DFT results

Formula	Space group	Case	Theory	Result
HfZrMoZn	F-43m	(110) surface, 7.0 Å film	HSE06	mean density of states in a window of roughly ±0.2 eV centred on E<sub>F</sub> 0.736 states/eV per atom
Ba<sub>3</sub>Pd<sub>3</sub>Cu	-	(001)-oriented film, film thickness ~15 Å, plane indexed on the ordered lattice	mBEEF	mean density of states in a window of roughly ±0.2 eV centred on E<sub>F</sub> 0.303 states/eV per atom
cubic Mn<sub>2</sub>FeAs	F-43m	(110) facet, t<sub>film</sub> = 4.0 Å	HSE06	mean density of states in a window of roughly ±0.2 eV centred on E<sub>F</sub> 0.266 states/eV per atom; spin polarisation near the Fermi level -55.66 %; largest on-site spin moment 4.189 μB
hexagonal LaYNi<sub>4</sub>Sn<sub>2</sub>	P-6m2	(11-20) facet, t<sub>film</sub> = 8.7 Å	vdW-DF	mean density of states in a window of roughly ±0.2 eV centred on E<sub>F</sub> 0.753 states/eV per atom
monoclinic Y<sub>3</sub>Cu<sub>4</sub>Zn<sub>2</sub>	C2/m	(010) facet, t<sub>film</sub> = 8.5 Å	vdW-DF3-opt2	mean density of states in a window of roughly ±0.2 eV centred on E<sub>F</sub> 0.707 states/eV per atom
TiIr2	Cmmm	-	SCAN+rVV10	mean density of states in a window of roughly ±0.2 eV centred on E<sub>F</sub> 0.550 states/eV per atom
Hf2NiGeSi	C2/m	-	HISS	mean density of states in a window of roughly ±0.2 eV centred on E<sub>F</sub> 0.364 states/eV per atom
monoclinic Pt<sub>2</sub>Ag<sub>5</sub>	C2/m	-	vdW-DF2	mean density of states in a window of roughly ±0.2 eV centred on E<sub>F</sub> 0.312 states/eV per atom